Computed values

tetragonal ZrMgN2 (space group I41/amd, No. 141) | diffusion Monte Carlo on cohesion (with LDA's fixed nodes, against r2SCAN) | change in cohesive energy on going from DFT to diffusion QMC 0.09 eV/atom
AlSi4C4N (space group P3m1) | diffusion Monte Carlo on cohesion (with LDA's fixed nodes, against r2SCAN) | change in cohesive energy on going from DFT to diffusion QMC 0.05 eV/atom